YInNa₂I₆ [R3] / DFT-LDA (remark: doubtful: it includes the strain energy of another functional's geometry) / energy of formation: -1.42 eV per atom
PbSn₃S₈ [R3̄] / r2SCAN meta-GGA / energy of formation: -0.26 eV per atom
Rh₂LaB₂P [I4/mmm] / DFT-LDA (remark: doubtful: it includes the strain energy of another functional's geometry) / energy of formation: -0.64 eV per atom
NaSnS2 [R-3m] / PET-MAD-S 1.6 (machine-learned potential) / energy of formation: -0.83 eV per atom